{"compound": "reaction CH3CH2OH* + Cl* → CH3CH2O* + HCl* on the Ru(0001) surface", "method": "r2SCAN+rVV10//rev-vdW-DF2", "remark": "not checked against measurements", "reaction energy (each species adsorbed separately) [eV]": 1.35}